Calculated properties

Compound, System, Functional, "E_g (r2SCAN+U, 4f electrons included) [eV]"
monoclinic gadolinium oxyorthosilicate, "U: 5, valence: 3", "r2SCAN+U, with Gd³⁺ and U = 5 eV", 5.18